Computed values

clean (001)-oriented C54 TiSi2 surface, surface Ti atom (bonded to H and 8 Si, and to B of the adsorbate; level with the adsorbate-free surface's top heavy atom) beside intact adsorbed BH3, adsorbed at an areal density of 0.64/nm²; r2SCAN ΔSCF on r2SCAN+rVV10 geometries (remark: its lab check passed, but had no case like this; the thin slab distorts; the surface is metastable, as it has a lower form; its calibration, in a metal, may not carry over; a bond of the surface opens); Ti 2p3/2 core-level binding energy (CLBE, Fermi-level reference, aligned to one measured peak): 453.97 eV
Ru(0001) surface with a 1/4 ML p(2×2) oxygen adlayer in hcp hollow sites, Ti atom (bonded to 4 Br, and to O and 2 Ru of the surface) of intact adsorbed TiBr4, adsorbed at an areal density of 0.99/nm²; PBEsol ΔSCF on r2SCAN+rVV10 geometries (remark: its lab check passed, but had no case like this; partly dissociated, with a bond stretched by over 18%; its calibration, in a metal, may not carry over; at best metastable, as a reacted form is lower; a bond of the surface opens; less sure for a transition metal in a compound); Ti 2p3/2 core-level binding energy (CLBE, Fermi-level reference, aligned to one measured peak): 455.18 eV
Ir(111), with a quarter layer of O in fcc hollows (2×2), Ti atom (bonded to 4 Br, and to O and Ir of the surface) of intact adsorbed TiBr4, coverage 0.98 per nm²; r2SCAN ΔSCF on r2SCAN+rVV10 geometries (remark: its lab check passed, but had no case like this; its calibration, in a metal, may not carry over; at best metastable, as a reacted form is lower; a bond of the surface opens; less sure for a transition metal in a compound); Ti 2p3/2 core-level binding energy (CLBE, Fermi-level reference, aligned to one measured peak): 455.42 eV
(001)-oriented anatase TiO2 after surface hydroxylation (4.7 × 10¹⁴ terminal OH groups/cm²), Ti atom (in C11H19O2Ti; bonded to 2 O and 5 C, and to O of the surface) of the adsorbed product of the step O-Ti(C5Me5)(OMe)2* + H2O → O-Ti(C5Me5)(OH)(OMe)* + MeOH (earlier: Ti(C5Me5)(OMe)3 binds at O-H and loses OMe as MeOH), adsorbed at an areal density of 0.78/nm²; r2SCAN ΔSCF on r2SCAN+rVV10 geometries (remark: its lab check passed, but had no case like this; the real surface's full reconstruction is left out; its calibration, in a metal, may not carry over; the product may have lower forms; less sure for a transition metal in a compound); EB(Ti 2p3/2) (adsorbate-free surface E_vac = 0, calibrated to one experimental line): 462.43 eV
TiN(111)/orthorhombic Hf0.5Zr0.5O2/TiN(111) stack with 5.6 additional O atoms per nm², Ti atom (bonded to 1 H at 2.04 Å, 3 N at 2.07 to 2.10 Å and 2 O at 2.16 to 2.38 Å; bonded to the added H; in the electrode's outer plane that the polarization points away from) at H on O's site (1.2 Å outside the electrode's outer plane that the polarization points away from) in a stack; PBEsol ΔSCF on r2SCAN geometries (remark: atoms' shifts narrowly missed their lab check; one small model of the interface; the oxide has a head-to-head domain wall); Ti 2p3/2 XPS peak position in binding energy (EF = 0, calibrated to one measured peak): 455.19 eV; Ti 2p XPS peak shift on the binding-energy scale, measured from the mean position inside the defect-free electrode: -0.40 eV; initial-state Ti 2p CLS vs. the mean electrode-interior line without the defect: -0.23 eV; core-hole relaxation part of the Ti 2p chemical shift with respect to the average line inside the electrode in the pristine structure: -0.17 eV